First-principles data

[r2SCAN] double perovskite BiLuBa2O6: theoretical energy band gap = 2.32 eV
[r²SCAN with spin-orbit coupling] chalcopyrite InCuTe2: r²SCAN valence-band split-off gap Δso = 0.524 eV, spin splitting at the top of the valence band with the r2SCAN meta-GGA = 0.000 meV, valence-band-edge Rashba constant calculated with r²SCAN = 0.07 eV Å, r2SCAN spin splitting at the conduction band minimum = 0.000 meV, Rashba parameter at the conduction band minimum (r2SCAN) = 0.14 eV Å
[r²SCAN+D4] CBr3F (Pnma, No. 62): magnetization M = 0.00 Bohr magnetons per atom
[r²SCAN+rVV10] Cs4AsI (Pmc21): ΔHf = -0.87 eV atom⁻¹
[r²SCAN+U] FeNa3F5 (C2/c, No. 15): theoretical energy band gap = 2.82 eV
[PBE+U] MnCoAc2O6 (C2/m, No. 12): crystallographic density Dx = 8.71 g cm⁻³
[r²SCAN+rVV10] HgTlF3 (Cmcm, No. 63), spin-unpolarized: ΔHf = -1.75 eV atom⁻¹
[PBEsol] Cr2N (P-3m1, No. 164): crystallographic density Dx = 6.86 g cm⁻³, density of states at the Fermi energy = 0.97 per eV per atom; vs observed: Cr2N (hexagonal, P-31m): density 6.51 g/cm³ (theoretical)
[HSE06] Cu2YKP2 (P6_3/mmc, No. 194): magnetization M = 0.00 Bohr magnetons per atom
[r2SCAN] Ir2ScNa3O9 (P-3m1, No. 164): magnetization M = 0.00 Bohr magnetons per atom
[PBE] K2PtTe2 (Immm): crystallographic density Dx = 5.21 g cm⁻³, energy relative to the most stable decomposition products = -34 meV atom⁻¹, cohesive energy (E_coh) = 3.24 eV atom⁻¹
[r2SCAN] Al2Cd4Li7P7 (P1, No. 1): average volume per atom = 18.2 Å³ per atom